First-principles data

formula, system, theory, remark, 0 K thermochemical threshold energy [eV]
gas-phase dissociative electron attachment e⁻ + HfF2(NMe2) → HfF2⁻ + NMe2, -, r2SCAN-D4//ωB97X-D3(BJ), not checked against measurements, 3.18
"gas-phase dissociative ionization e⁻ + Ru(C4H6) → Ru + 1,3-C4H6⁺ + 2 e⁻", ligand: butadiene, PBE0-D3(BJ)//ωB97X-D3(BJ), not checked against measurements; an atom's spin-orbit lowering may be too small, 10.94